Calculated properties

Crystal; Case; Functional; Remark; Activation energy for reaction out of the adsorbed state from the Arrhenius equation at 250 °C [eV]; log k (base 10, k in s⁻¹) for the surface reaction from the adsorbed state at 250 °C; log10 of the back-reaction rate constant in s⁻¹ at 250 °C; log10 of the reaction probability per surface collision at 250 °C
a-SiO₂ slab with 4.1 surface OH per nm²; "reaction O-H* + HfCl4 → O-HfCl3* + HCl at a full inhibitor layer of bis(dimethylamino)dimethylsilane (bound by SiMe2(NMe2)2 + H* → SiC4H12N* + C2H7N; 2.1 per nm²), 1.45 nm² cell, gas at 10 Pa"; transition-state theory on HSE06-D3(BJ)//r2SCAN+rVV10; "not checked against measurements; from a constrained structure, not a true saddle; one patch of a glass that a learned potential made; the slab has a lower form; the top may be a constrained point on the way into the layer; with estimated vibrations"; 0.54; 7.9; 10.6; -0.2